Simulation summary

We ran DFT (PBEsol) on Hf1 O8 Zr3 (P4̄2m, No. 111) ((110)-plane biaxial strain: -3%, cell clamped out of plane) (remark: doubtful) and found that its hole effective mass (harmonic mean over directions) is 1.194 m_0. When Mg2 Se3 Te1 Zn2 (Fmm2, No. 42) is calculated with mBJ, the hole effective mass (harmonic mean over directions) is 0.530 m_0. When Bi3 Ge1 Sb1 Te7 (P3m1, No. 156) is calculated with DFT-LDA (remark: doubtful: the gap is so narrow that the bands may be inverted), the hole effective mass (harmonic mean over directions) is 0.060 m_0. We ran rSCAN on Pb2 S1 Se1 (Amm2, No. 38) and found that its hole effective mass (harmonic mean over directions) is 0.218 m_0. When Mo4 S1 Te7 (Pm, No. 6) is calculated with DFT-LDA, the hole effective mass (harmonic mean over directions) is 2.050 m_0. When K2Zn3P2Br2 (Ima2) is calculated with RPBE, the hole effective mass (harmonic mean over directions) is 1.194 m_0. We ran r2SCAN meta-GGA on PbZrO3 (Amm2) (+1.6% biaxial strain in the (001) plane) and found that its hole effective mass (harmonic mean over directions) is 0.636 m_0 and its average in-plane normal stress (+ tensile, − compressive) is 4.204 GPa. We ran r2SCAN meta-GGA on Ga1 N3 Sc1 Y1 (P3m1, No. 156) and found that its hole effective mass (harmonic mean over directions) is 0.671 m_0. When SiO₂ (silicon dioxide) (I4/mmm, No. 139) ((001)-plane biaxial strain: +1.5%, cell clamped out of plane) is calculated with r2SCAN meta-GGA (remark: doubtful), the hole effective mass (harmonic mean over directions) is 1.666 m_0. When Cd2 Mg1 O6 Sn3 (P4mm, No. 99) (at p = 3 GPa) is calculated with rev-vdW-DF2, the hole effective mass (harmonic mean over directions) is 0.782 m_0. We ran DFT-LDA on Ge1 O4 Si1 (C2, No. 5) (+2.4% isotropic strain within the (001) plane) (remark: doubtful) and found that its hole effective mass (harmonic mean over directions) is 3.255 m_0. When Ga3 In1 O6 (Cm, No. 8) (at p = 4 GPa) is calculated with optB88-vdW (remark: doubtful), the hole effective mass (harmonic mean over directions) is 1.965 m_0. We ran DFT (PBE) on Al1 Nb1 O6 Pb2 (Pmm2, No. 25) and found that its hole effective mass (harmonic mean over directions) is 0.456 m_0. We ran r2SCAN meta-GGA on CaO₂ (calcium dioxide) (I4/mmm, No. 139) (remark: doubtful) and found that its hole effective mass (harmonic mean over directions) is 2.004 m_0. When rock salt silver(I) chloride (shear strain of +4.5% between the [001] and [110] directions) is calculated with DFT (PBE) (remark: doubtful), the hole effective mass (harmonic mean over directions) is 0.728 m_0. When InGa5N6 (R3) (+0.8% biaxial strain in the (11-20) plane) is calculated with DFT (PBE), the hole effective mass (harmonic mean over directions) is 0.320 m_0, the strain-induced change in total energy is 1.527 meV per atom and the average in-plane normal stress (+ tensile, − compressive) is 2.557 GPa.